DFT results

| formula | space group | case | method | result | observed |
|---|---|---|---|---|---|
| SiO$_{2}$ | Im-3m, No. 229 | - | HSE | lattice parameter a 9.881 angstrom | - |
| Cr$_{3}$GeC | Cmcm, No. 63 | silicon-on-germanium substitution, site fraction 1/6 | GGA-PBEsol | lattice parameter a 2.835 angstrom; length of lattice vector b 10.08 angstrom; unit-cell edge length c 7.558 angstrom; mean distance between the dopant and its 8 nearest neighbours 2.475 angstrom; change in average atomic volume -0.700 % | - |
| Ru$_{3}$Pt$_{2}$Ni | Cm, No. 8 | - | GGA-PBEsol | lattice parameter a 9.784 angstrom; length of lattice vector b 2.705 angstrom; unit-cell edge length c 6.302 angstrom; ρ$_{calc}$ 15.43 g/cc; avg. NN distance r$_{NN}$ 2.616 angstrom; ∠(a, c) of the conventional cell 103.8 degrees | - |
| Co$_{2}$Al$_{5}$ | P6$_{3}$/mmc, No. 194 | silver-on-cobalt substitution (12-fold site), site fraction 1/8 | r²SCAN | lattice parameter a 7.677 angstrom; unit-cell edge length c 7.603 angstrom; mean distance between the dopant and its 12 nearest neighbours 2.716 angstrom; change in average atomic volume 2.971 % | - |
| GaAl$_{7}$N$_{8}$ | Fmm2, No. 42 | - | r²SCAN | lattice parameter a 6.590 angstrom; length of lattice vector b 8.407 angstrom; unit-cell edge length c 11.42 angstrom | - |
| Zr$_{3}$TiN$_{4}$ | I4/mmm, No. 139 | - | r²SCAN | lattice parameter a 4.517 angstrom; unit-cell edge length c 9.022 angstrom | - |
| Mg$_{4}$Al$_{7}$Ge | C2, No. 5 | distant dopant pair | r²SCAN | lattice parameter a 5.846 angstrom; length of lattice vector b 24.99 angstrom; unit-cell edge length c 5.870 angstrom; d$_{min}$(Ge–Ge) 5.101 angstrom | - |
| Cd$_{4}$STe$_{3}$ | Pmn2$_{1}$, No. 31 | arsenic-on-tellurium substitution (site 2 of 2), 16.7% As doping | r²SCAN | lattice parameter a 8.738 angstrom; length of lattice vector b 7.826 angstrom; unit-cell edge length c 7.380 angstrom; mean distance between the dopant and its 4 nearest neighbours 2.613 angstrom; change in average atomic volume -3.039 % | - |
| Cu$_{2}$InGaO$_{4}$ | P-3m1, No. 164 | - | r²SCAN | lattice parameter a 3.137 angstrom; unit-cell edge length c 11.59 angstrom | - |
| Ta$_{5}$Ru$_{6}$Cu | Immm, No. 71 | - | r²SCAN | lattice parameter a 4.411 angstrom; length of lattice vector b 6.258 angstrom; unit-cell edge length c 13.21 angstrom | - |
| HfNb$_{2}$N$_{3}$ | P-6m2, No. 187 | carbon-on-nitrogen substitution (site 1 of 3), site fraction 1/24 | r²SCAN | lattice parameter a 3.022 angstrom; unit-cell edge length c 16.65 angstrom; mean distance between the dopant and its 6 nearest neighbours 2.215 angstrom; change in average atomic volume 0.231 % | - |
| Pt$_{2}$Te | C2/m, No. 12 | - | r²SCAN | lattice parameter a 11.59 angstrom; length of lattice vector b 3.827 angstrom; unit-cell edge length c 5.283 angstrom | - |
| CaLaPd$_{5}$P$_{2}$ | P4/mmm, No. 123 | - | r²SCAN | lattice parameter a 4.227 angstrom; unit-cell edge length c 8.729 angstrom | - |
| Pt$_{3}$Cu$_{2}$ | P-3m1, No. 164 | zinc-on-copper substitution, site fraction 1/14 | r²SCAN | lattice parameter a 2.717 angstrom; unit-cell edge length c 10.97 angstrom; mean distance between the dopant and its 12 nearest neighbours 2.691 angstrom; change in average atomic volume 0.279 % | - |
| Fe13Ge3 | Pm-3m | Os substituting for Fe (site 2 of 4), 1 in 26 | r²SCAN | lattice parameter a 5.783 angstrom; mean distance between the dopant and its 8 nearest neighbours 2.509 angstrom; change in average atomic volume 0.912 % | - |
| Mo$_{2}$BC | Cmcm, No. 63 | - | r²SCAN | lattice parameter a 3.096 angstrom; length of lattice vector b 17.41 angstrom; unit-cell edge length c 3.066 angstrom; ρ$_{calc}$ 8.629 g/cc; avg. NN distance r$_{NN}$ 2.037 angstrom; shortest interatomic distance d$_{min}$ 1.824 angstrom | density 8.74 g/cm³ (from unit cell) |